Compound & Case & Method & Remark & Result \\
\hline
amorphous form of InGaZnO4 & hydroxyl's O at interstitial H (charge +1) & r2SCAN with half a core hole & such values missed their lab check; a learned potential made the glass; some sites aren't minima in HSE06; some sites include a lasting rearrangement of the glass & centroid of the O K-edge absorption (over 528 to 548 eV, with 1 eV broadening, calibrated to ZnO's measured peak, mean over the 4 sites where it's bonded to 2 In) 540.12 eV; centroid of the O K-edge absorption (over 528 to 548 eV, with 1 eV broadening, calibrated to ZnO's measured peak, mean over the 7 sites where it's bonded to 2 In and 1 Ga) 540.06 eV \\
amorphous multicomponent oxide with In, Ga and Zn cations in a mole ratio of 1:1:4 & hydroxyl's O at interstitial H (charge +1) & LAK with a full core hole on r2SCAN geometries & such values missed their lab check; a learned potential made the glass; most sites include a lasting rearrangement of the glass & centroid of the O K-edge absorption (over 528 to 548 eV, with 1 eV broadening, calibrated to ZnO's measured peak, mean over the 6 sites where it's bonded to 1 In and 2 Zn) 539.53 eV; centroid of the O K-edge absorption (over 528 to 548 eV, with 1 eV broadening, calibrated to ZnO's measured peak, mean over the 5 sites where it's bonded to 3 Zn) 539.40 eV; shift of the onset of the O K-edge absorption (relative to the same atom without the defect, mean over 23 sites) 1.85 eV; shift of the onset of the O K-edge absorption (relative to the same atom without the defect, lowest of 23 sites) 1.25 eV; shift of the onset of the O K-edge absorption (relative to the same atom without the defect, highest of 23 sites) 2.50 eV; scatter (1σ) of the shift of the onset of the O K-edge absorption (over 23 sites) 0.27 eV \\